With r2SCAN, we obtain for orthorhombic Sr2CuRhO5 (Cmc2_1, No. 36) a shear modulus G of 50.1 GPa, a Young's modulus E of 129 GPa, a Poisson ratio of 0.29, a density of 6.02 g/cm³, a B of 95.7 GPa and a universal anisotropy of 0.36.
Calculations on tetragonal Ba2Au3InGa4 (P-4m2, No. 115) with r2SCAN yield a shear modulus G of 27.0 GPa, a Young's modulus E of 71.1 GPa, a Poisson ratio of 0.32, a density of 8.95 g/cm³, a B of 64.9 GPa and a universal anisotropy of 0.61.
Calculations on BaCaN (R3m) with r²SCAN+rVV10 yield a shear modulus G of 10.8 GPa, a Young's modulus E of 28.9 GPa, a Poisson ratio of 0.33, a density of 3.71 g/cm³, a B of 27.7 GPa and a universal anisotropy of 12.
With r2SCAN, we obtain for tetragonal HfPt9Ga2 (P4/mmm, No. 123) a shear modulus G of 83.2 GPa, a Young's modulus E of 224 GPa, a Poisson ratio of 0.34, a density of 18.7 g/cm³, a B of 239 GPa and a universal anisotropy of 0.19.